DFT results

Q: What does MACE-MPA-0 (machine-learned potential) give for Pd2AgCu3 [Fddd]?
A: The Hill shear modulus is 35.72 GPa, the Young's modulus (Voigt–Reuss–Hill average) is 98.26 GPa, the Poisson's ratio from the Hill-averaged bulk and shear moduli is 0.375, the polycrystalline longitudinal sound velocity is 4.239 km/s, the aggregate shear-wave velocity VS is 1.894 km/s and the elastic Debye temperature θD is 262.6 K.

Q: What does HSE06 give for Ga3Al2AsNP3 [C2221] (+0.5% biaxial strain in the (001) plane)?
A: The computed band-gap energy is 1.89 eV.

Q: What does r2SCAN give for Ca₄AsSe₂Cl [I4/mmm]?
A: The Hill shear modulus is 31.86 GPa, the Young's modulus (Voigt–Reuss–Hill average) is 77.64 GPa, the second-order elastic constant C11 is 112.8 GPa, the second-order elastic constant C12 is 19.01 GPa and the second-order elastic constant C13 is 18.80 GPa.

Task: estimate the SCAN result for Y₄AuZn intermetallic [P4/mmm].
Answer: volume 26.6 A^3/atom

Q: What does PBEsol give for LiNbIrTl intermetallic [F4̄3m] (fixed LiNbIrAl cell)?
A: The mean nearest-neighbor separation is 2.648 Å and the mean bond length between the Tl site and its 8 nearest neighbours is 2.648 Å.

Task: estimate the PBEsol+DMFT result for CuMnO₂ (copper manganese oxide) [R3̄m].
Answer: computed band-gap energy 0.47 eV

Task: estimate the PBEsol result for Na2SnBrI3 [I4mm] (at 1.5 GPa).
Answer: directional harmonic mean hole mass ⟨1/mh*⟩⁻¹ 0.080 m_e

Task: estimate the HSE06+D3 result for SeBr3 [Cm] (at 2 GPa).
Answer: computed band-gap energy 2.29 eV